Simulation summary

According to r2SCAN on HSE06 geometries, the (Sr_Hf–N_O) defect complex in monoclinic hafnium oxide (space group #14) (charge state +2, total spin 1/2, O site with CN = 3 (avg. O–Hf 2.08 Å), point group ≈ C1) has a summed spin population Σρ(Hf) of 0.02 electrons, a summed spin population Σρ(N) of 0.67 electrons, a summed spin population Σρ(O) of 0.31 electrons and a summed spin population Σρ(Sr) of 0.00 electrons.
According to optB86b-vdW on r2SCAN geometries, Zr_Ta in tetragonal Ta4N5 (space group #87) (remark: not checked against measurements) has a defect formation energy of dissolved Zr, chemical potentials fixed by bulk Zr and bulk Ta of -1.19 eV.
At the PBE0-D3(BJ) on r2SCAN+rVV10 geometries level, the reaction Se-Se + HCl → Se-Cl + H-Se of one molecule with one Se-Se bond in amorphous GeSe2 (at one 2.34 Å bond picked for a low transition state and for a low product, with the attacked Se bonded to 1 Se and 1 Ge, and the leaving Se to 1 Se and 1 Ge at an angle of 101° to the bond) (remark: barely checked against measurements; a learned potential made the glass; other bonds change too; probably about 0.2 eV too low, to judge by coupled cluster on molecules; the highest of 2 saddles; the attacked bond doesn't fully break) shows an energy barrier relative to the most stable pre-reaction complex at the bond of 1.55 eV.
At the r2SCAN+rVV10 level, a bilayer of GaSe-type Ga2SSe (Se-Ga-Ga-S from the bottom) on GaSe in AbbA BccB stacking (site order bottom to top, uppercase = anion, coherently strained layers) (remark: not checked against measurements) shows a vertical distance between the nearest atomic planes of adjacent layers of 3.321 Å, a potential step (top vacuum minus bottom vacuum) of -240.0 mV, an interlayer shear frequency ω_S in the rigid-layer model of 13.2 cm^-1, a layer-breathing mode (LBM) frequency for rigid layers of 25.4 cm^-1 and a bottom-to-top interlayer electron transfer Δn of 0.68 ×10¹² cm⁻².
At the optB88-vdW//rev-vdW-DF2 level, HI adsorbed on Ru(0001) precovered with 2,4-dimethylpentadienyl at 1.3 per nm² (1.59 nm² cell, dmpd: 2,4-dimethylpentadienyl) (remark: the same calculation in rev-vdW-DF2 missed its lab check on clean surfaces; an adsorbed state may be short-lived) shows an E_ads (negative if bound) of -0.80 eV.
At the DD-r2SCAN + one-dimensional multiphonon theory with HSE06 coupling level, B on Ga's site next to a vacancy of N in wurtzite GaN (space group P63mc) (net spin 1 μB at charge +2 and 0 μB at charge +1, in a metastable form at charge +1) (remark: one charge is never the lowest (negative U); from an extrapolated curve; other routes probably dominate; such values missed their lab check badly, and real capture can be far faster) shows a direct multiphonon electron capture cross-section at room temperature, charge state +2 of 1.5e-20 cm².
According to DFT-PBEsol, the band of the antisymmetric N-C stretch of CH3 bonded to N (mixed with the rock of CH3 bonded to N; one mode per cell) at the reacting site after the step SiMe3(NMe2) → SiMe3* + NMe2* on bare gold (111) substrate (cell area 1.2 nm²) (remark: the real surface's full reconstruction is left out; the product may have lower forms) has a ⟨d⟩ of the stretching bonds of 1.455 Å.
According to DFT-r2SCAN, a Zn atom (neighbours O at 2.04, 2.04, 2.04 and 2.39 Å; H at 1.64 Å; nearest metal Ga at 2.92 Å; 1.64 Å from the defect) at an O vacancy holding one H (charge -1; as H on metal; the missing O was bonded to 1 In, 1 Ga and 1 Zn; nearest metals Ga at 1.6 Å, Zn at 1.7 Å, In at 2.5 Å, Zn at 3.2 Å and Ga at 3.2 Å) in amorphous In-Ga-Zn oxide (In:Ga:Zn = 1:2:1) (remark: not checked against measurements; a learned potential made the glass; metals trap two of the electrons, and in HSE06 such forms are almost never as stable as charge +1; without the cell's charged background, about 0.2 eV higher per unit of positive charge; with the core hole its sign may differ) has a ΔE_B(Zn 1s, initial state) with respect to the pristine-film Zn average of 0.58 eV and a Zn 1s BE shift (initial state only, same atom, defective minus pristine) of -0.14 eV.
According to r2SCAN on HSE06 geometries, the (Ni_i–Sn_Si) defect complex in silicon-I (charge +1, spin 1/2, about Cs symmetry, nucleus: Si with 1 Ni at 2.26 Å and 4 Si at 2.34 to 2.47 Å, 2.26 Å from the atom with the most spin) (remark: sensitive to the k-mesh) has an integrated spin magnetization in the atom's Voronoi volume of 0.055 electrons.
According to DFT-HSE06, an Al atom (bonded to 4 O at 1.78 to 1.91 Å and 1 Al at 2.75 Å; 1.8 Å from the defect's centre; 4.0 Å into the amorphous Al2O3 from the interface) at an O vacancy (charge 0; 2.6 Å into the amorphous Al2O3 from the interface) in a stack of amorphous Al2O3 on β-Ga2O3(-201) (remark: one small model of the interface; the glass has partly ordered) has an IAO partial charge on Al in the ground state of 1.09 e.
According to r2SCAN+rVV10//rev-vdW-DF2, SiH3SiHSiH3 adsorbed on Ru/Si-terminated CsCl-type RuSi(110) precovered with 3.1 PF3 per nm² (surface cell area 0.97 nm²) (remark: the same calculation in rev-vdW-DF2 missed its lab check on clean surfaces; an adsorbate has partly split; an adsorbed state may be short-lived) has a formation energy (reference species: SiH4(g), H2(g)) of -2.25 eV.
At the DFT-HSE06 level, Ag on Si's site in beta-Si3N4 (space group P63/m) (charge -2, spin 1/2, about Cs symmetry, nucleus: Si with 4 N at 1.65 to 1.76 Å, 3.14 Å from the atom with the most spin, mean of 2 alike) (remark: the isotropic part lacks core polarization) shows a weakest principal silicon-29 hyperfine coupling of 1.34 MHz, an intermediate-magnitude principal value of the ²⁹Si hyperfine tensor of 3.37 MHz and a largest-magnitude principal component of A(²⁹Si) of 4.01 MHz.
According to harmonic transition-state theory on rev-vdW-DF2, the surface reaction CH2CCN* → CH2CC* + N* over θ-CuAl2(101) (Al/Cu termination) (remark: this method missed its lab check on barriers; the surface itself rearranges) has a base-10 logarithm of the per-site reverse rate constant in s⁻¹ at 300 °C and unit coverages of -0.9.
At the DFT-r2SCAN level, an O atom (bonded to 4 In; to 3 In without the defect; 2.75 Å from the defect) at an O vacancy holding two H (charge 0; as two H on metals; the missing O was bonded to 4 In; nearest metals In at 2.0 Å, In at 2.2 Å, In at 2.3 Å, In at 2.4 Å and In at 3.3 Å) in a-In2O3 (remark: not checked against measurements; a learned potential made the glass; with the core hole its sign may differ) shows a ΔE_B(O 1s, initial state) with respect to the pristine-film O average of 0.06 eV and an O 1s BE shift (initial state only, same atom, defective minus pristine) of -0.15 eV.
At the DD-r2SCAN level, Sb on Si's site in Si2N2O (space group Cmc21) (net spin 0 μB at charge -1 and 1 μB at charge -2) (remark: one charge is never the lowest (negative U); the same atoms are lower as another defect) shows a mass-weighted atomic displacement between the relaxed -1 and -2 charge states of 4.86 amu^½ Å and a largest atomic displacement between the -1 and -2 charge states of 0.57 Å.
At the PBEsol ΔSCF on r2SCAN+rVV10 geometries level, a C atom (bonded to 2 H, C and Ga; C-C 1.53 Å, C-Ga 2.00 Å) of intact adsorbed GaEt3 on bare monoclinic-phase ZrO2 (-111) substrate (0.75 nm⁻² coverage) (remark: not checked against measurements) shows a ΔBE(C 1s) relative to C bonded to 2 H, C and Ga in gaseous GaEt3 of -0.94 eV.
At the r2SCAN with half a core hole level, an O atom (neighbours Zn at 1.91 Å (which has 3 O), Ga at 1.93 Å (4 O), Zn at 2.12 Å (4 O), In at 2.26 Å (5 O); 2.48 Å from the defect) at an O vacancy (charge +2; the missing O was bonded to 2 In and 1 Zn; nearest metals In at 2.2 Å, In at 2.4 Å, Zn at 2.6 Å, Zn at 3.7 Å and Zn at 3.7 Å) in low-density a-InGaZnO4 model with ρ = 5.53 g·cm⁻³ (smeared by 1 eV, energy axis anchored to the peak position measured for ZnO) (remark: not checked against measurements; a learned potential made the glass) shows an oxygen K-edge photoabsorption cross section at peak 1 of 2 of 1.49 Mb and an O K-edge XAS intensity at the top of peak 2 of 2 (as a cross section) of 1.01 Mb.
According to RPBE//rev-vdW-DF2, the reaction Ir(MeCp)(cod)* → Ir(cod)* + (MeCp)* on Ir(111) precovered with 1.2 (MeCp) per nm² (1.61 nm² cell, cod: 1,5-cyclooctadiene) (remark: the path may rise further; only an estimate, as no saddle converged; the reactant is unbound in this method, so this means little) has a barrier height from the adsorbed reactant to the transition state of 2.12 eV.
According to r2SCAN ΔSCF on r2SCAN+rVV10 geometries, a surface O atom (bonded to 3 Y, and to Mo of the adsorbate; 0.8 Å below the adsorbate-free surface's top heavy atom) beside reacted MoO2Cl2 (split into ClMoO2 (on O and Y) and Cl (on Y)) on hydroxylated bixbyite Y2O3(111) surface with 3.1 bridging OH groups per nm² (0.52 nm⁻² coverage) (remark: its lab check passed, but had no case like this; other products may be lower) has an O 1s core-level binding energy (CLBE, from the surface's pre-adsorption vacuum level, aligned to one measured peak) of 534.12 eV, an O 1s BE shift from the substrate signal of 1.23 eV, an initial-state component of the O 1s binding energy shift with respect to the substrate line of 1.22 eV and a final-state component of the O 1s CLS (referenced to the substrate line) of 0.01 eV.
At the DFT-HSE06 level, Mo_Sn in cassiterite (tin dioxide) (charge +1, spin 1/2, about D2h symmetry, nucleus: O with 1 Mo at 1.99 Å and 2 Sn at 2.10 to 2.11 Å, 1.99 Å from the atom with the most spin, mean of 4 alike) shows a principal component of A(¹⁷O) with the smallest absolute value of -3.75 MHz, a ¹⁷O principal hyperfine coupling constant (middle by magnitude) of 4.81 MHz, a ¹⁷O principal hyperfine coupling constant (largest in magnitude) of 8.68 MHz and a core contribution to the ¹⁷O Fermi contact term of -0.77 MHz.
At the B3LYP-D4/C-PCM level, the first intermediate in the aqueous cleavage of the B-N bond of B(NH2)(OH)-NHB(NH2)2 (a cluster model of boron nitride) by HF (3 further explicit waters, etchant at 1 mol/L, associative path; at this point: adduct) shows a boron–nitrogen separation along the bond to the leaving group of 1.496 Å, a new B–F bond length of 1.448 Å and an entering group–reaction centre–leaving group bond angle of 112 degrees.
At the DFT-PBEsol level, the band of the O-H stretch of OH bonded to Hf (the 3rd highest in wavenumber of 3 such; one mode per cell) at the reacting site before the step Hf-O-H* + Ti(OMe)4 → Hf-O-Ti(OMe)3* + MeOH (earlier: HfCl4 binds at O-H and loses Cl as HCl, then H2O replaces the grafted group's Cl with OH, releasing HCl (three times)) on α-cristobalite SiO2(101) surface with 4.9 single silanol groups per nm² (cell area 1.6 nm²) (remark: such values missed their lab check in r2SCAN+rVV10) shows an ω_harm of 3709 cm^-1.
At the level of a mean-field microkinetic model on r2SCAN+rVV10//rev-vdW-DF2 (worse than guessing on published processes), thermal ALD of Rh on Rh(211) from Rh(EtCp)(cod), then O3 (doses: 10 Pa for 2 s then 100 Pa for 10 s, with 5 s purges, cod: 1,5-cyclooctadiene) (remark: this model missed its lab check; depends on steps whose barriers are unknown; every site acts as a step edge in the model; the precursor already loosens a ligand as it lands; the model has no sink for the precursor's carbon, so any that stays limits growth; crowding rests on a rough rule; saturation is unsure, as dense layers rebuild the surface; the slab's lower magnetic state isn't used; no growth of Rh, with solid RhO2 favoured; that may be false, as this functional puts deposition too far uphill) shows a net growth per cycle of rhodium at a deposition temperature of 100 °C of 0.00 atoms/nm².
At the RPBE level, arsenic at the coincidence-lattice interface of copper (111) with the (0001) face of β-phase Si3N4 (one solute atom per 0.50 nm², with Si3N4 strained -0.3% and -0.3% to fit a 9:1 surface-cell match at 0° rotation) (remark: the same calculation in r2SCAN missed its lab check; an idealized interface, with no sites tried inside the Si3N4; the conductor would break within itself first; the fracture surfaces are metastable; holds only for this coverage, as the guest rebuilds the face; includes a transfer of charge that parted faces wouldn't have) shows a Δ(2γ_int) per solute atom in the Rice-Wang model, solute on the Si3N4 fracture surface (negative = embrittling) of 0.23 eV.